Simulation summary

Formula; Symmetry; Case; Theory; Result
trigonal Hg₄SSe₃; P3m1; -; PET-OMat-S (machine-learned potential); lowest zone-centre optic mode frequency (negative when imaginary) 21.45 cm⁻¹
PdAgZnGa; F-43m; -; PET-OMat-S (machine-learned potential); lowest zone-centre optic mode frequency (negative when imaginary) 96.80 cm⁻¹
monoclinic NaBe₄As₂P; C2/m; -; SevenNet-0 (machine-learned potential); lowest zone-centre optic mode frequency (negative when imaginary) 63.85 cm⁻¹
rhombohedral Ta₅Cr₂; R-3m; -; PET-OMat-S (machine-learned potential); lowest zone-centre optic mode frequency (negative when imaginary) 104.7 cm⁻¹
CaPO3; R-3; -; SevenNet-l3i5+D3(BJ) (machine-learned potential); lowest zone-centre optic mode frequency (negative when imaginary) -395.9 cm⁻¹
monoclinic KIBr; Cm; -; r2SCAN; "lowest zone-centre optic mode frequency (negative when imaginary) 14.63 cm⁻¹; mean clamped-ion dielectric constant 4.400; long-wavelength index of refraction (isotropic average) 2.098"
CS2; Cmce; at 4 GPa; HSE06+D3; lowest zone-centre optic mode frequency (negative when imaginary) 60.59 cm⁻¹
tetragonal TiFe₂Al; P4/mmm; -2.25% (100) biaxial strain, out-of-plane dimension fixed; EAM (force field); lowest zone-centre optic mode frequency (negative when imaginary) 185.3 cm⁻¹